Simulation summary

## tetragonal Ta2Au9Ni (P4/mmm, No. 123)
SevenNet-0 (machine-learned potential) results
elastic constant C44: 6.09 GPa
Poisson's ratio (Hill average): 0.472
longitudinal speed of sound in a polycrystal: 3.107 km/s
transverse speed of sound in a polycrystal: 0.713 km/s
elastic Debye temperature: 93.55 K

## hexagonal Hf3Ru3GeSi2 (P-62m, No. 189)
SevenNet-0 (machine-learned potential) results
elastic constant C44: 53.79 GPa
Poisson's ratio (Hill average): 0.394
longitudinal speed of sound in a polycrystal: 4.702 km/s
transverse speed of sound in a polycrystal: 1.964 km/s
elastic Debye temperature: 261.9 K